Calculated properties

monoclinic TaNbSe<sub>3</sub> in No. 11, P = 4 GPa by DFT (LDA) -> DOS near E<sub>F</sub> (about ±0.2 eV) 0.414 states/eV per atom
monoclinic WMoO<sub>6</sub> in No. 11, ε<sub>biax</sub> = +3% in the (001) plane, all other strains zero by rev-vdW-DF2 -> mean nearest-neighbour distance 1.795 Å, smallest first-neighbour distance of oxygen 1.685 Å, maximum first-shell bond length around oxygen 2.163 Å
zincblende ScN by DFT-PBEsol -> Poisson's ratio (Hill) 0.365, polycrystalline longitudinal elastic wave velocity v<sub>l</sub> 7.769 km/s, transverse sound velocity v<sub>t</sub> of the polycrystalline aggregate 3.583 km/s, elastic Debye temperature θ<sub>D</sub> 496.4 K [lab value: ScN (Fm-3m): Debye temperature 721 K]
tetragonal Ga<sub>4</sub>P<sub>3</sub>As in No. 115 by DFT-PBEsol -> cell volume per atom 21.2 A^3/atom